At the DFT-r2SCAN level, Cu$_\text{Co}$ (next to 6 Co, 3 Rh and 3 Ru) in Co$_{4}$Rh$_{3}$Ru$_{5}$ in P3m1, no. 156 (6.25% Cu) shows a density of electronic states g(E) within roughly 0.4 eV on either side of the Fermi level of 0.980 states/eV per atom, a spin polarisation of the electronic states near the Fermi level of -15.34 %, a total magnetic moment per cell of 30.14 μB and a maximum site-projected spin moment of 2.054 μB.
At the DFT-r2SCAN level, a neutral Sc vacancy (6-fold site) in Sc2CoSi2 in C2/m (30-atom cell) shows a density of electronic states g(E) within roughly 0.4 eV on either side of the Fermi level of 0.574 states/eV per atom.